First-principles data

ordered Sc0.5In0.5N (P3m1, trigonal), biaxially strained by -3% in the (0001) plane
functional: DFT-PBEsol
calculated minimum vertical band gap: 1.462 eV

ordered In0.5Al0.5Bi (Amm2, orthorhombic)
functional: DFT-r2SCAN
remark: without LO-TO splitting
highest Γ-point phonon frequency: 169 1/cm